triclinic Al₅InP₃As₃ (space group No. 1) by GGA-PBEsol => direction-averaged hole mass m_h (harmonic mean) 0.255 mₑ
AgGaSeTe (space group Cm), (010) surface, 7.9 Å film by DFT-LDA (remark: doubtful: it includes the strain energy of another functional's geometry) => surface energy per unit area 0.4 J/m²